First-principles data

Task: estimate the r²SCAN on r²SCAN+rVV10 geometries result for intact adsorbed ZrCl4 on (0001)-oriented crystalline SiO2 (α-quartz) with 9.7 geminal surface hydroxyls per nm² (coverage 0.70 × 10¹⁴ cm⁻²).
Answer: vacuum level (VL) shift due to the adsorbate, referenced to the adsorbate-free surface 0.74 eV

Task: estimate the r²SCAN on r²SCAN+rVV10 geometries result for the adsorbed product of the step O-HfI3* + H2O → O-HfI2(OH)* + HI (earlier: HfI4 binds at O-H and loses I as HI) on OH-terminated m-HfO2(-111) (terminal OH: 2.3 nm⁻², bridging OH: 2.3 nm⁻²) (coverage 0.76 × 10¹⁴ cm⁻²) (remark: the product may have lower forms).
Answer: vacuum level (VL) shift due to the adsorbate, referenced to the adsorbate-free surface 0.70 eV

Q: What does r²SCAN on r²SCAN+rVV10 geometries give for reacted SiCl2 (turned into Cl2HOSi (with OH from the slab, on Al)) on a-Al2O3 (7.2 OH/nm²) (coverage 0.90 × 10¹⁴ cm⁻²) (remark: one small patch, and a learned potential made the glass; the surface is metastable, as it has a lower form; other products may be lower)?
A: The vacuum level (VL) shift due to the adsorbate, referenced to the adsorbate-free surface is 0.51 eV.

Q: What does r²SCAN on r²SCAN+rVV10 geometries give for intact adsorbed SiMe3(NHSiMe3) on clean Si(100)-p(2×2) with buckled dimers (coverage 0.85 × 10¹⁴ cm⁻²) (remark: at best metastable, as a reacted form is lower)?
A: The vacuum level (VL) shift due to the adsorbate, referenced to the adsorbate-free surface is -1.44 eV.

Task: estimate the r²SCAN on r²SCAN+rVV10 geometries result for the adsorbed product of the step N-HfCl2(NH2)* + NH3 → N-HfCl(NH2)2* + HCl (earlier: HfCl4 binds at N-H and loses Cl as HCl, then NH3 replaces the grafted group's Cl with NH2, releasing HCl) on β-Si3N4(0001) termination carrying 6.0 NH2 + 6.0 NH per nm² (coverage 0.67 × 10¹⁴ cm⁻²) (remark: the product may have lower forms).
Answer: vacuum level (VL) shift due to the adsorbate, referenced to the adsorbate-free surface 1.00 eV